First-principles data

a mean-field microkinetic model on optB88-vdW//rev-vdW-DF2 (worse than guessing on published processes) predicts that two-step (AB) thermal ALD of Mo on single-crystal Mo(110), A = Mo(C₆H₆)₂, B = (CH₃)₃CNH₂ (doses: 10 Pa for 2 s then 100 Pa for 10 s, with 5 s purges) (remark: this model missed its lab check; the model has no sink for the precursor's carbon, so any that stays limits growth; no growth of Mo, with solid C favoured; that may be false, as this functional puts deposition too far uphill) has a net number of Mo atoms deposited per unit area per cycle at 200 °C of 0.00 atoms/nm² and a net number of Mo atoms deposited per unit area per cycle at 300 °C of 0.00 atoms/nm².